* gas-phase reaction Rh(acac)3 → Rh(acac)2(CH3) + CH3C(O)CHCO, acac: acetylacetonate: ωB97M-V//PBE0-D3(BJ) (remark: not checked against measurements) reaction enthalpy at 298 K 198.2 kJ/mol
* gas-phase reaction CH3CH(CH3)NH2 → CH3CHNH2 + CH3: rev-vdW-DF2//PBE0-D3(BJ) reaction enthalpy at 298 K 330.9 kJ/mol